Calculated properties

ThNi2B2C (space group I4/mmm) by DFT-r2SCAN => Th-6d N(E$_F$) per eV per Th atom 0.69, Th-5f N(E$_F$) per eV per Th atom 0.31, Ni-3d N(E$_F$) per eV per Ni atom 0.64, B-2p N(E$_F$) per eV per B atom 0.24, C-2p N(E$_F$) per eV per C atom 0.096
NbS$_3$ (space group P2$_1$/m) by r2SCAN+rVV10 => Nb-4d N(E$_F$) per eV per Nb atom 0.53, S-3p N(E$_F$) per eV per S atom 0.18
Y$_4$Ni$_3$Ag (space group Pmm2) by DFT-r2SCAN => Y-4d N(E$_F$) per eV per Y atom 0.84, Ni-3d N(E$_F$) per eV per Ni atom 0.33, Ag-4d N(E$_F$) per eV per Ag atom 0.042
PuHSe (space group P-6m2) by DFT-r2SCAN => Pu-6d N(E$_F$) per eV per Pu atom 0.018, Pu-5f N(E$_F$) per eV per Pu atom 0.33, H-1s N(E$_F$) per eV per H atom 0.00, Se-4p N(E$_F$) per eV per Se atom 0.025
Zr$_4$GaP (space group P4/mcc) by DFT-r2SCAN => Zr-4d N(E$_F$) per eV per Zr atom 0.61, Ga-4s N(E$_F$) per eV per Ga atom 0.013, Ga-4p N(E$_F$) per eV per Ga atom 0.27, P-3p N(E$_F$) per eV per P atom 0.11
Ba6IrPdAu2 (space group R3) by DFT-r2SCAN => Ba-5d N(E$_F$) per eV per Ba atom 0.69, Ir-5d N(E$_F$) per eV per Ir atom 0.19, Pd-4d N(E$_F$) per eV per Pd atom 0.065, Au-5d N(E$_F$) per eV per Au atom 0.024
Pd$_3$Se$_2$ (space group R32) by DFT-r2SCAN => Pd-4d N(E$_F$) per eV per Pd atom 0.33, Se-4p N(E$_F$) per eV per Se atom 0.33
Ir$_4$AlB$_3$ (space group Pmmm) by DFT-r2SCAN => Ir-5d N(E$_F$) per eV per Ir atom 0.26, Al-3p N(E$_F$) per eV per Al atom 0.067, B-2p N(E$_F$) per eV per B atom 0.097
Ce$_2$Pt$_8$P (space group Amm2) by DFT-r2SCAN => Ce-5d N(E$_F$) per eV per Ce atom 0.26, Ce-4f N(E$_F$) per eV per Ce atom 1.82, Pt-5d N(E$_F$) per eV per Pt atom 0.29, P-3p N(E$_F$) per eV per P atom 0.20
Cu$_2$CrF$_6$ (space group Pnnm) by r2SCAN+U => Cu-3d N(E$_F$) per eV per Cu atom 1.57, Cr-3d N(E$_F$) per eV per Cr atom 0.11, F-2p N(E$_F$) per eV per F atom 0.073
Sr$_2$CuAu$_2$ (space group Immm) by DFT-r2SCAN => Sr-4d N(E$_F$) per eV per Sr atom 0.57, Cu-3d N(E$_F$) per eV per Cu atom 0.076, Au-5d N(E$_F$) per eV per Au atom 0.056
Ba$_2$Pt (space group R-3m) by r2SCAN+rVV10 => Ba-5d N(E$_F$) per eV per Ba atom 0.43, Pt-5d N(E$_F$) per eV per Pt atom 0.027
Bi$_5$Se$_5$S$_2$ (space group C2/m) by r2SCAN+rVV10 => Bi-6s N(E$_F$) per eV per Bi atom 0.006, Bi-6p N(E$_F$) per eV per Bi atom 0.52, Se-4p N(E$_F$) per eV per Se atom 0.076, S-3p N(E$_F$) per eV per S atom 0.081
Mg4PdAu3 (space group R-3m) by DFT-r2SCAN => Pd-4d N(E$_F$) per eV per Pd atom 0.12, Au-5d N(E$_F$) per eV per Au atom 0.040
FePd4Au3 (space group P4/mmm) by DFT-r2SCAN => Fe-3d N(E$_F$) per eV per Fe atom 0.33, Pd-4d N(E$_F$) per eV per Pd atom 0.25, Au-5d N(E$_F$) per eV per Au atom 0.11
Y2Pd (space group Pnma) by DFT-r2SCAN => Y-4d N(E$_F$) per eV per Y atom 1.19, Pd-4d N(E$_F$) per eV per Pd atom 0.16
Mg$_8$Ag$_2$Sn (space group Imm2) by DFT-r2SCAN => Ag-4d N(E$_F$) per eV per Ag atom 0.022, Sn-5s N(E$_F$) per eV per Sn atom 0.046, Sn-5p N(E$_F$) per eV per Sn atom 0.33
Mg$_8$IrAu$_2$ (space group C2/m) by DFT-r2SCAN => Ir-5d N(E$_F$) per eV per Ir atom 0.45, Au-5d N(E$_F$) per eV per Au atom 0.035
SrNi4Ge6 (space group I-42m) by DFT-r2SCAN => Sr-4d N(E$_F$) per eV per Sr atom 0.26, Ni-3d N(E$_F$) per eV per Ni atom 0.53, Ge-4s N(E$_F$) per eV per Ge atom 0.092, Ge-4p N(E$_F$) per eV per Ge atom 0.33
NiCu$_5$Al$_2$ (space group Pbam) by DFT-r2SCAN => Ni-3d N(E$_F$) per eV per Ni atom 0.65, Cu-3d N(E$_F$) per eV per Cu atom 0.11, Al-3p N(E$_F$) per eV per Al atom 0.52
Hf$_2$V$_4$Ge$_3$C$_3$ (space group C2/c) by DFT-r2SCAN => Hf-5d N(E$_F$) per eV per Hf atom 0.45, V-3d N(E$_F$) per eV per V atom 1.27, Ge-4s N(E$_F$) per eV per Ge atom 0.029, Ge-4p N(E$_F$) per eV per Ge atom 0.19, C-2p N(E$_F$) per eV per C atom 0.072
W2Mo3 (space group I4/mmm) by DFT-r2SCAN => W-5d N(E$_F$) per eV per W atom 0.41, Mo-4d N(E$_F$) per eV per Mo atom 0.44
CaPd6Au6 (space group Immm) by DFT-r2SCAN => Ca-3d N(E$_F$) per eV per Ca atom 0.12, Pd-4d N(E$_F$) per eV per Pd atom 0.62, Au-5d N(E$_F$) per eV per Au atom 0.12
TaWB$_3$ (space group Cmcm) by DFT-r2SCAN => Ta-5d N(E$_F$) per eV per Ta atom 0.41, W-5d N(E$_F$) per eV per W atom 0.65, B-2p N(E$_F$) per eV per B atom 0.073